First-principles data

DFT (r2SCAN) gives Ti2MoCr [P21/m] a volume of 16 Å³ per atom. DFT (r2SCAN) gives VTa2N5 [C2/m] a volume of 12 Å³ per atom. r2SCAN+rVV10 gives BiTa7P [C2/m] a volume of 18 Å³ per atom. DFT (r2SCAN) gives ReK2Cl2F4 [I4/mmm] a volume of 25 Å³ per atom. r2SCAN+rVV10 predicts that ScCoNi3As4 [Pm] has a volume of 15 Å³ per atom. r2SCAN+U+rVV10 gives LaFeSnO5 [Pc] a volume of 13 Å³ per atom. DFT (r2SCAN) predicts that NbNa7O6 [P2_13] has a volume of 15 Å³ per atom. r2SCAN+rVV10 predicts that CaGeTe2 [Pm] has a volume of 31 Å³ per atom.